Calculated properties

When an O atom (in C4H13HfN2O; bonded to H and Hf; accepting an H bond from O) of the adsorbed product of the step O-Hf(C5H5)(NMe2)2* + H2O → O-Hf(NMe2)2(OH)* + CpH (earlier: HfCp(NMe2)3 binds at O-H and loses NMe2 as HNMe2) on α-cristobalite SiO₂ (101) with silanol number αOH = 4.9 nm⁻² (single silanols) (adsorbed at a surface density of 0.61 × 10¹⁴ per cm²) is calculated with PBEsol ΔSCF on r2SCAN+rVV10 geometries (remark: its lab check passed, but had no case like this; the product may have lower forms), the core-level O 1s binding energy (from the vacuum level of the adsorbate-free surface, calibrated to one measured line) is 537.53 eV and the core-level O 1s binding-energy shift (relative to the substrate's own line) is -0.41 eV.